Calculated properties

compound	space group	case	theory	remark	result
rhombohedral ordered ZnSn₀.₅Si₀.₅O₃	R3	-	DFT (r2SCAN)	-	enthalpy of formation -2.01 eV atom⁻¹
TiNb2Si2C5	P3m1	-	DFT (r2SCAN)	-	average volume per atom 12.4 Å³/atom
tetragonal BaMg₄SiSn₂	P4/mmm	with the lattice vectors of BaMg₄Ge₂Si	PET-MAD-S 1.6 (machine-learned potential)	without LO-TO splitting	highest Γ-point phonon frequency 340 1/cm
orthorhombic ordered Cd₀.₂₅Hg₀.₇₅Te	Amm2	[001]–[100] shear strain: +5.4%	PET-MAD-S 1.6 (machine-learned potential)	without LO-TO splitting	highest Γ-point phonon frequency 141 1/cm
rocksalt NZr	Fm3̄m	[001]–[110] shear strain: +6.75%	rVV10	doubtful	E(ε) − E(0) 18.41 meV per atom
tetragonal GaMgNi	I4mm	-	hybrid DFT (HSE06)	-	near-Fermi-level density of states (DOS, window half-width ≈ 0.2 eV) 0.265 states/eV per atom; mean Fermi velocity ⟨vF⟩ 8.649 10⁵ m/s; Hill-averaged shear modulus GH 51.55 GPa; Young's modulus E in the Hill approximation 128.2 GPa; C11 137.2 GPa; C12 76.37 GPa
orthorhombic CSi₇	Pmm2	+1.2% [010] uniaxial strain	DFT-PBEsol	-	E(ε) − E(0) 1.396 meV per atom; uniaxial stress (tension positive) 2.136 GPa
orthorhombic ordered CdS₀.₅Te₀.₅	Pmn2₁	under 0.5 GPa pressure	r2SCAN+D3(BJ)+SOC	-	calculated energy band gap 0.80 eV
monoclinic La₃SSe₂Te₃Tl₃	Cm	-	hybrid DFT (HSE06)	doubtful: it includes the strain energy of another functional's geometry	energy relative to the composition-weighted average of LaTlSeTe and LaTlSTe in their R3m forms -0.216 meV per atom
tetragonal BeO₄Zn₃	I4̄2m	under 7.5 GPa pressure	hybrid DFT (HSE06)	-	lattice parameter a 4.328 Å; c 8.500 Å; mass density 5.615 g/cc; mean nearest-neighbour distance 1.756 Å; shortest Be–X distance (X in the first shell) 1.641 Å; distance from beryllium to the furthest atom in its first coordination sphere 1.641 Å
Mg6ZrS8	Fm-3m	-	DFT-PBEsol	without LO-TO splitting	highest Γ-point phonon frequency 357 1/cm
tetragonal Pt₂SnSrTi	I4̄m2	-	DFT (r2SCAN)	-	mass density 9.925 g/cc; mean nearest-neighbour distance 2.784 Å; lattice parameter a 4.291 Å; c 11.71 Å; avg. NN distance at the Sn site (4 neighbors) 2.686 Å
tetragonal InPd₄SnZn₂	P4/mmm	-	PET-OMAD-S (machine-learned potential)	-	C44 58.89 GPa; Poisson's ratio νH in the Hill approximation 0.399; isotropic aggregate VP 4.125 km s⁻¹; transverse elastic wave velocity in the polycrystal 1.690 km s⁻¹; Debye characteristic temperature from elastic data 228.2 K
tetragonal Al₂BaTe₄	I422	-	DFT (r2SCAN)	-	Hill-averaged shear modulus GH 15.24 GPa; Young's modulus E in the Hill approximation 37.83 GPa; C11 35.75 GPa; C12 16.13 GPa; C13 14.58 GPa
cubic Ga₂LiPd	Fm3̄m	-	DFT (r2SCAN)	-	mean free path le of conduction electrons at 300 K 11.17 nm
orthorhombic IrRhRuW	Pmmm	-	WC	-	near-Fermi-level density of states (DOS, window half-width ≈ 0.2 eV) 0.491 states/eV per atom; mean Fermi velocity ⟨vF⟩ 5.478 10⁵ m/s